Computed values

zinc oxide, tin at the zinc position, charge +1, spin 1/2, about C3v symmetry, nucleus: Zn with 4 O at 1.94 to 2.04 Å, 3.32 Å from the atom with the most spin, mean of 6 alike
functional: PBEsol on HSE06 geometries
remark: probably depends on the cell's size; the isotropic part lacks core polarization
a_iso(⁶⁷Zn): 15.0 MHz
Zn-67 anisotropic HFCC A_dip (A∥ = A_iso + 2A_dip): 0.18 MHz

methylated a-SiO2 representing SiOCH, with surface densities of 2.8 nm⁻² for Si-CH3 and 1.4 nm⁻² for OH, tetrakis(dimethylamido)molybdenum adsorbed, A = 1.45 nm², P = 10 Pa
functional: transition-state theory on rev-vdW-DF2//r2SCAN+rVV10
remark: not checked against measurements; one patch of a glass that a learned potential made; the slab may have a lower form
log10 of the fractional coverage of physisorbed or chemisorbed intact molecules in equilibrium with the gas at 250 °C, not counting reactions: -7.0

overlayer of atomic oxygen on the Sc/Si-terminated (010) surface of ScSi (lattice parameters c < a < b), slab cell with a surface area of 1.16 nm²
functional: rev-vdW-DF2
remark: the surface itself rearranges; the program warned about an electronic state; may be far too high, as forms that rebuild the surface were set aside
work function at a coverage of 15.5 per nm²: 4.18 eV
average QTAIM (Bader) charge per adsorbate at 15.5 nm⁻²: -1.47 e

gas-phase dissociative ionization e⁻ + Pt(CO)2(NCMe) → Pt(CO)2⁺ + MeCN + 2 e⁻, NCMe: acetonitrile
functional: r2SCAN-D4//ωB97X-D3(BJ)
remark: not checked against measurements
thermodynamic threshold energy at 0 K: 9.84 eV

monoclinic HfO2 (P21/c), W on Hf's site, net spin 0 μB at charge +2 and 1 μB at charge +1
functional: r²SCAN
remark: the host also self-traps holes; such values missed their lab check
spectral width of the emission at T = 0 K (h⁺ capture, initial q = +1): 0.51 eV

β-Ga2O3 (C2/m), Ge on Ga's site next to interstitial O, in its lowest form at each charge
functional: r²SCAN
remark: the pair may not be bound; its two charges lie on unlike sites or axes; not checked against measurements
(+2/+1) thermodynamic transition level above the valence band edge: 0.38 eV
pressure coefficient of the (+2/+1) transition level relative to the valence band maximum: -8 meV/GPa
shift per unit pressure of the (+2/+1) trap depth measured from the conduction band edge, E_C − E_T: 53 meV/GPa

aqueous cleavage of the Si-N bond of Si(NH2)3-N(SiH3)2 (a cluster model of silicon nitride) by acetic acid, 3 extra explicit H2O, [etchant] = 1 M, associative pathway
functional: PBE0-D3(BJ)/SMD//B3LYP-D4
remark: this method missed its lab check
ΔG_RC relative to isolated reactants (T = 25 °C): -5.6 kJ/mol
ΔG of TS1 for Si-O bond formation at 25 °C with respect to the separate reactants: 42.0 kJ/mol
relative Gibbs energy of intermediate 1 (adduct, 25 °C, separated reactants = 0): 3.4 kJ/mol
free energy at 25 °C of the second activated complex (3 hydrogen transfers) relative to the sum of the individual reactant free energies: 38.8 kJ/mol
ΔG(separated reactants → adduct Int2) at 25 °C: -48.9 kJ/mol
G(TS3, Si-O forming) − G(separated reactants) at 25 °C: 6.0 kJ/mol

alpha-GeTe (R3m), La on Ge's site, with the pure elements as reservoirs
functional: rev-vdW-DF2 with HSE06 band edges
remark: not checked against measurements
ΔH_f (E_F = E_VBM + E_g/2): -2.43 eV
favoured charge state with the Fermi energy at the middle of the band gap: 1 e